Compound  System  Theory  Remark  Result
interstitial H near the interface of Al2O3 on GaN(0001)  3.7 Å into the amorphous Al2O3 from interface 1, the Ga face, (0001), of GaN against Al2O3, bonded to 1 O at charge +1, bonded to 1 Al at charge -1  HSE06  one site in one model; a metastable level; this method missed its lab check  vertical CTL from q = 0 to q = -1 with respect to the GaN VBM 3.59 eV; energy gained by relaxing the defect in charge state -1 from the geometry of charge state 0 2.57 eV; ΔQ between the relaxed geometries of charge states 0 and -1 3.6 amu^½ Å
interstitial H near the SiO2/GaN(1-100) interface  5.7 Å into the GaN from interface 1, bonded to 1 Ga + 1 N at charge +1, bonded to 3 Ga at charge -1  HSE06  one site in one model; a metastable level; the H stays a proton, with its electrons on the stack's own atoms; this method missed its lab check; includes rebonding  vertical CTL from q = -1 to q = 0 with respect to the GaN VBM 1.10 eV; energy gained by relaxing the defect in charge state 0 from the geometry of charge state -1 1.09 eV; ΔQ between the relaxed geometries of charge states 0 and -1 6.5 amu^½ Å